second transition state in the aqueous cleavage of the Sn-O bond of Sn(OH)3-OGa(OH)2(H2O) (a cluster model of an oxide of In, Ga, Zn or Sn, such as IGZO or ITO) by H2O2 (keeping its O-O bond), 3 further explicit waters, etchant at 1 mol/L, a path on which the metal first binds the new group; at this point: H transfer by B3LYP-D4/C-PCM → Sn–O(leaving group) distance 2.174 Å, unsigned wavenumber of the imaginary mode 531 1/cm
the first transition state in the aqueous cleavage of the Sn-O bond of SnF3-OSi(OH)3 (a cluster model of a silicate of Sn) by HF with H3O⁺, 3 further explicit waters, etchant at 1 mol/L, its parts already together, a path on which the metal first binds the new group; at this point: Sn-F forms and H transfer by B3LYP-D4/C-PCM → Sn–O(leaving group) distance 1.989 Å, unsigned wavenumber of the imaginary mode 107 1/cm, forming Sn–F bond distance 2.280 Å, angle between the forming bond and the leaving-group bond 89 degrees
intermediate formed during Sn–O scission of the SnO<sub>2</sub> model cluster Sn(OH)F<sub>2</sub>-OSn(OH)<sub>3</sub> by aqueous H<sub>3</sub>PO<sub>4</sub>, 3 further explicit waters, etchant at 1 mol/L, a path on which the metal first binds the new group; at this point: with the bond whole and a new group other than water on the metal by B3LYP-D4/C-PCM → Sn–O(leaving group) distance 2.115 Å